Calculated properties

When AlIn2Ga3PAs5 (space group R3, #146) is calculated with DFT-PBEsol, the ΔE_mix vs. R3 In3Ga3PAs5 and R3 Al3Ga3PAs5 is -0.879 meV/atom.